Simulation summary

Q: What does r2SCAN-D4//ωB97X-D3(BJ) give for gaseous HfI(NMe2)3 (name: tris(dimethylamido)iodohafnium) (remark: not checked against measurements; the ion is at best metastable; a dipole-bound anion wouldn't show in this basis)?
A: The AEA is -0.14 eV.

Q: What does r2SCAN-D4//ωB97X-D3(BJ) give for gaseous MoF2(OH) (name: difluoro(hydroxo)molybdenum) (remark: not checked against measurements; a ground state's spin is unsure)?
A: The AEA is 0.87 eV and the vertical electron detachment energy of the anion is 0.95 eV.

Task: estimate the r2SCAN-D4//ωB97X-D3(BJ) result for gaseous AlH2(iPr) (name: dihydrido(isopropyl)aluminium) (remark: not checked against measurements).
Answer: AEA 0.50 eV and vertical electron detachment energy of the anion 1.11 eV

Task: estimate the PBE0-D3(BJ)//ωB97X-D3(BJ) result for gaseous NbO(OMe) (name: methoxooxoniobium) (remark: not checked against measurements; a ground state's spin is unsure).
Answer: AEA 1.08 eV and vertical electron detachment energy of the anion 1.31 eV

Task: estimate the PBE0-D3(BJ)//ωB97X-D3(BJ) result for gaseous [LiCl]2 (name: lithium chloride dimer) (remark: not checked against measurements; the ion is at best metastable).
Answer: adiabatic EA with rearrangement of the anion 0.22 eV and vertical electron detachment energy of the rearranged anion 1.50 eV

Q: What does ωB97M-V//ωB97X-D3(BJ) give for gaseous ZnEt2(SMe2) (name: (dimethyl sulfide)diethylzinc) (remark: not checked against measurements; more diffuse functions might bind the anion more; the ion is at best metastable; a dipole-bound anion wouldn't show in this basis)?
A: The adiabatic EA (anion relaxes to weakly associated fragments) is -0.55 eV.

Task: estimate the ωB97M-V//ωB97X-D3(BJ) result for gaseous HNSi (name: iminosilylene) (remark: more diffuse functions might bind the anion more; the ion is at best metastable).
Answer: AEA -0.32 eV

Task: estimate the PBE0-D3(BJ)//ωB97X-D3(BJ) result for gaseous GaMe2(NHMe) (name: dimethyl(methylamido)gallium) (remark: not checked against measurements; the ion is at best metastable).
Answer: AEA -0.25 eV and vertical electron detachment energy of the anion 0.52 eV

Task: estimate the ωB97M-V//ωB97X-D3(BJ) result for gaseous BH2 (name: boron dihydride) (remark: not checked against measurements; a ground state's spin is unsure).
Answer: AEA 0.27 eV and vertical electron detachment energy of the anion 0.26 eV

Q: What does CCSD(T)//ωB97X-D3(BJ) give for gaseous BCl (name: boron monochloride) (remark: not checked against measurements; more diffuse functions might bind the anion more; the ion is at best metastable)?
A: The AEA is -0.13 eV and the vertical electron detachment energy of the anion is 0.08 eV.

Q: What does ωB97M-V//ωB97X-D3(BJ) give for gaseous AlCl(Me-amd) (name: chloro(N,N'-dimethylacetamidinato)aluminium) (remark: not checked against measurements)?
A: The AEA is 1.03 eV.

Q: What does B2GP-PLYP-D3(BJ)//ωB97X-D3(BJ) give for gaseous ZnMe2(NCMe) (name: (acetonitrile)dimethylzinc) (remark: not checked against measurements; the ion is at best metastable; a dipole-bound anion wouldn't show in this basis)?
A: The AEA is -0.19 eV.

Task: estimate the PBE0-D3(BJ)//ωB97X-D3(BJ) result for gaseous MoO2(acac) (name: (acetylacetonato)dioxomolybdenum) (remark: not checked against measurements; a ground state's spin is unsure).
Answer: AEA 1.45 eV and vertical electron detachment energy of the anion 1.73 eV

Task: estimate the r2SCAN-D4//ωB97X-D3(BJ) result for gaseous FeI(CO)4 (name: tetracarbonyliodoiron) (remark: not checked against measurements; the double hybrid and the other functionals disagree).
Answer: AEA 2.92 eV

Task: estimate the B2GP-PLYP-D3(BJ)//ωB97X-D3(BJ) result for gaseous AlH2Et (name: ethyldihydridoaluminium) (remark: not checked against measurements).
Answer: AEA 0.15 eV and vertical electron detachment energy of the anion 0.82 eV

Task: estimate the CCSD(T)//ωB97X-D3(BJ) result for gaseous SF3Cl (name: chlorotrifluorosulfur).
Answer: AEA 2.22 eV

Task: estimate the r2SCAN-D4//ωB97X-D3(BJ) result for gaseous MoCp2H2 (name: bis(cyclopentadienyl)dihydridomolybdenum) (remark: not checked against measurements; the ion is at best metastable).
Answer: AEA -0.41 eV and vertical electron detachment energy of the anion 0.69 eV

Task: estimate the ωB97M-V//ωB97X-D3(BJ) result for gaseous PH(OEt) (name: ethoxohydridophosphorus) (remark: not checked against measurements).
Answer: AEA 0.84 eV

Q: What does ωB97M-V//ωB97X-D3(BJ) give for gaseous TiClI (name: chloroiodotitanium) (remark: not checked against measurements; a ground state's spin is unsure)?
A: The AEA is 1.46 eV.

Q: What does ωB97M-V//ωB97X-D3(BJ) give for gaseous PH(OtBu) (name: (tert-butoxo)hydridophosphorus) (remark: not checked against measurements)?
A: The AEA is 0.81 eV.

Q: What does r2SCAN-D4//ωB97X-D3(BJ) give for gaseous AlMe2I (name: iododimethylaluminium) (remark: not checked against measurements)?
A: The AEA is 0.71 eV and the vertical electron detachment energy of the anion is 1.59 eV.

Q: What does ωB97M-V//ωB97X-D3(BJ) give for gaseous BrCN (name: cyanogen bromide) (remark: not checked against measurements)?
A: The AEA is 1.37 eV.

Task: estimate the PBE0-D3(BJ)//ωB97X-D3(BJ) result for gaseous AlH2(nPr) (name: dihydrido(propyl)aluminium) (remark: not checked against measurements).
Answer: AEA 0.35 eV and vertical electron detachment energy of the anion 0.98 eV

Task: estimate the PBE0-D3(BJ)//ωB97X-D3(BJ) result for gaseous Ga(OAc) (name: (acetato)gallium) (remark: not checked against measurements; more diffuse functions might bind the anion more; the ion is at best metastable).
Answer: AEA 0.09 eV and vertical electron detachment energy of the anion 0.25 eV

Task: estimate the PBE0-D3(BJ)//ωB97X-D3(BJ) result for gaseous SnH2Me2 (name: dihydridodimethyltin) (remark: not checked against measurements; the ion is at best metastable).
Answer: AEA -0.64 eV and vertical electron detachment energy of the anion 0.66 eV

Task: estimate the B2GP-PLYP-D3(BJ)//ωB97X-D3(BJ) result for gaseous MoCpH(CO) (name: carbonyl(cyclopentadienyl)hydridomolybdenum) (remark: not checked against measurements; a ground state's spin is unsure).
Answer: AEA 1.38 eV and vertical electron detachment energy of the anion 1.88 eV

Task: estimate the r2SCAN-D4//ωB97X-D3(BJ) result for gaseous Ni(C2Me2)(CO)3 (name: (2-butyne)tricarbonylnickel) (remark: not checked against measurements).
Answer: adiabatic EA (anion relaxes to weakly associated fragments) 0.83 eV and VDE of the anion (dissociated into weakly bound fragments) 1.53 eV

Task: estimate the CCSD(T)//ωB97X-D3(BJ) result for gaseous SiMe2(nBu) (name: butyldimethylsilicon).
Answer: AEA 1.01 eV

Q: What does B2GP-PLYP-D3(BJ)//ωB97X-D3(BJ) give for gaseous SiH2(PMe3) (name: dihydrido(trimethylphosphine)silicon) (remark: not checked against measurements; the ion is at best metastable; a dipole-bound anion wouldn't show in this basis)?
A: The adiabatic EA (anion relaxes to weakly associated fragments) is -0.45 eV.

Q: What does ωB97M-V//ωB97X-D3(BJ) give for gaseous Ir(MeCp)(C4H6) (name: (butadiene)(methylcyclopentadienyl)iridium) (remark: not checked against measurements; the ion is at best metastable)?
A: The adiabatic EA with rearrangement of the anion is -0.73 eV and the vertical electron detachment energy of the rearranged anion is 1.32 eV.

Q: What does CCSD(T)//ωB97X-D3(BJ) give for gaseous AsFBr (name: bromofluoroarsenic) (remark: not checked against measurements; a ground state's spin is unsure)?
A: The AEA is 1.59 eV and the vertical electron detachment energy of the anion is 1.73 eV.

Task: estimate the PBE0-D3(BJ)//ωB97X-D3(BJ) result for gaseous iPr-fmd (name: the neutral radical of the N,N'-diisopropylformamidinato ligand) (remark: this method's mean absolute error is over its lab check's limit).
Answer: AEA 1.87 eV